Simulation summary

DFT-r2SCAN gives La5Si2Sb (#140) a plasma frequency ω_p of 1.98 eV, an rms electron group velocity at E_F of 2.68 ×10⁵ m/s, a resistivity–mean free path product (ρλ) of 35.7 ×10⁻¹⁶ Ω m², a ħω_p,min of 1.95 eV, a highest plasma frequency ω_p in any direction of 2.03 eV and a resistivity × MFP along the best axis of 32.2 ×10⁻¹⁶ Ω m².